Within hybrid DFT (HSE06), H_i near the Al2O3/InP(001) interface with In termination (1.5 Å into the InP from interface 2, the lower cation-terminated (001) face of InP against Al2O3, bonded to 1 P at charge +1, bonded to 2 In at charge -1) (remark: one site in one model; shallow levels aren't counted) is found to have a thermodynamically stable charge state for all Fermi levels in the InP gap of 1 e.